Calculated properties

* Zr3Ni (P4/mmm, no. 123): PBEsol+DMFT largest lasting moment of a d shell in the paramagnet 0.074 μB, largest instantaneous moment of a d shell 1.035 μB, mass enhancement of the quasiparticles 1.080
* Ba2RuTlO6 (Fm-3m, no. 225), on the lattice of Ba2RuAlO6: PBEsol+DMFT largest lasting moment of a d shell in the paramagnet 2.289 μB, largest instantaneous moment of a d shell 2.613 μB
* La2PdNiSb2 (P-6m2): PBEsol+DMFT largest lasting moment of a d shell in the paramagnet 0.045 μB, largest instantaneous moment of a d shell 0.966 μB, mass enhancement of the quasiparticles 1.055
* YTiWIr2 (I-4m2): PBEsol+DMFT largest lasting moment of a d shell in the paramagnet 0.078 μB, largest instantaneous moment of a d shell 1.572 μB, mass enhancement of the quasiparticles 1.037